Simulation summary

With r²SCAN+rVV10, we obtain for a single Ru adatom on two layers of pseudomorphic Nb on Mo(110) (remark: the added element's arrangement is assumed) a shortest distance to an Nb atom at the most stable adsorption site of 2.40 Å, a perpendicular height over the clean surface's highest atom, in the most favorable site of 1.75 Å, a Bader charge at the preferred adsorption site of -0.88 e and an adatom local spin magnetic moment, magnitude, by Hirshfeld analysis at the energetically most favourable site of 0.00 μ_B.